Computed values

crystal  system  method  remark  core-level Ir 4f7/2 binding energy (from the Fermi level, calibrated to one measured line) [eV]  core-level Ir 4f7/2 binding-energy shift (relative to the substrate's own line) [eV]
bare Ir(111)  surface Ir atom (bonded to 9 Ir, and to 2 C of the adsorbate; 0.1 Å above the adsorbate-free surface's top heavy atom) beside intact adsorbed RuCp2, coverage 0.98 per nm²  PBEsol ΔSCF on r2SCAN+rVV10 geometries  its lab check passed, but had no case like this; partly dissociated, with a bond stretched by over 18%; at best metastable, as a reacted form is lower  60.65  -0.16